Simulation summary

We ran DFT-PBEsol on ordered ZnGa1.5Al0.5In (space group C2/m) and found that its cell volume per atom is 19 Å^3/atom.
We ran DFT (r2SCAN) on CaLi2Ge (space group Fm-3m) and found that its lattice parameter a is 6.589 Å.
When a (1 1 0)-oriented zinc-blende beryllium polonide surface (8.2 Å thin film) is calculated with TASK, the EA is 2.4 eV.
We ran SevenNet-0+D3(BJ) (machine-learned potential) on Hf2ZrSe3S3 (space group Cm) and found that its ΔHf is -1.5 eV/atom.
When a neutral Fe-on-Cu antisite (Fe_Cu) in Fe2Cu2Ba3O5Se2 (space group I4/mmm) (28-atom supercell) is calculated with DFT-PBEsol (remark: not the ground state), the electronic density of states near the Fermi level (within about 0.4 eV) is 0.425 states/eV per atom, the spin polarization near EF is -52.74 %, the net spin magnetisation per cell is 19.69 Bohr magnetons and the maximum atom-resolved spin moment is 3.136 Bohr magnetons.
We ran mTASK on a (0 1 0)-oriented MoPt2-type Pt2W surface (7.9 Å thin film) and found that its electronic density of states near the Fermi level (within about 0.2 eV) is 0.668 states/eV per atom.
We ran DFT-PBEsol on Ru2MnAs (space group Fm-3m) and found that its magnetization M is 1.0 μB/atom.
When Fr2Cs2CuBr3 (space group Cmmm) is calculated with PET-MAD-S 1.6 (machine-learned potential), the cell volume per atom is 49 Å^3/atom.
We ran DFT (r2SCAN) on Sb incorporated on the Mg sublattice (Sb_Mg) in cubic dimagnesium germanide (1 of 32 replaced) and found that its energy of substitution is 2.5 eV.
When a (0 0 1)-oriented Ag2RaSiSe4 surface (space group I222) (8.4 Å thin film) is calculated with DFT (r2SCAN), the surface energy per unit area is 0.3 J/m2.
When Ga incorporated on the Be sublattice (Ga_Be) (site 1 of 2) in Be2MgTe3 (space group Cc) (1 of 12 replaced) is calculated with PET-OMat-S (machine-learned potential), the energy of substitution is 0.8 eV.
We ran HSE12 on silver metaborate (space group C2/c) and found that its calculated energy band gap is 3.7 eV.